Ti2Ni3CuAl2 (#156), silver-on-nickel substitution (Ag_Ni) (next to 3 Al, 1 Cu, 3 Ni and 4 Ti), 1 out of 12; DFT (LDA) (remark: doubtful: it includes the strain energy of another functional's geometry); energy of substitution: 1.4 eV